* orthorhombic ScCu (space group Cmcm): r2SCAN mean Bader basin volume (Sc) 12.2 Å³, mean Bader basin volume (Cu) 22.8 Å³
* orthorhombic FeIr$_5$Al$_6$ (space group Cmmm): r2SCAN colour CIELAB (L*) 71, colour CIELAB (a*) 1, colour CIELAB (b*) 3, colour CIELAB (C*) 3
* Ba2UF8 (space group #139): r2SCAN+U shifted to the HSE06 gap onset of direct absorption at 1 per μm 6.45 eV, calculated onset above band gap 2.92 eV, onset of direct absorption at 10 per μm 7.07 eV, direct absorption at 589 nm 0.00 per μm, efficiency of an ideal solar cell 0.5 μm thick by direct absorption 0.0 %
* trigonal BaUZrO$_6$ (space group P-31c): r2SCAN shifted to the HSE06 gap refractive index at 589 nm (across c) 2.02, refractive index at 589 nm (along c) 1.86
* trigonal Cs$_3$K$_2$YF$_9$ (space group P-3m1): r2SCAN field gradient Vzz (K) -0.77 ×10²¹ V/m², field gradient's asymmetry (K) 0.00, quadrupole coupling size (K) 1.12 MHz, highest NQR line (K) 0.561 MHz, field gradient Vzz (Y) -0.91 ×10²¹ V/m², field gradient's asymmetry (Y) 0.00
* Ba2Pd2Au (space group C2/m): r2SCAN interband ε2 (3 eV) 9.9, interband ε2 (5 eV) 4.3
* hexagonal Ni$_2$TaAl (space group P6$_3$/mmc): r2SCAN mean interband ε2 from 800 to 2500 nm 21
* KTl2CeCl6 (space group #14): r2SCAN+U distance to the next valence band of its spin 0.00 eV, distance to the valence top of the other spin 1.52 eV
* A15 Mo3Sn (space group Pm-3n): r2SCAN states at the Fermi level 0.55 per eV per atom
* triclinic C$_8$H$_{14}$N$_2$O$_2$ (space group P-1): r2SCAN+rVV10 hole mass (at 20° from [1−11]) 11 m_e, hole mass (at 11° from b) 13 m_e, hole mass (along [10−1]) 20 m_e
* hexagonal HfTaNi$_6$ (space group P-6m2): r2SCAN electrons per atom (filled shells, Hf 5d) 3.3, band centre from the Fermi level (filled shells, Hf 5d) -3.44 eV, electrons per atom (filled shells, Ta 5d) 4.1, band centre from the Fermi level (filled shells, Ta 5d) -3.51 eV, electrons per atom (filled shells, Ni 3d) 8.8, band centre from the Fermi level (filled shells, Ni 3d) -2.39 eV
* PdCuAuZn (space group F-43m): r2SCAN reflectance (450 nm) 48 %, reflectance (550 nm) 61 %, reflectance (633 nm) 68 %, reflectance (650 nm) 69 %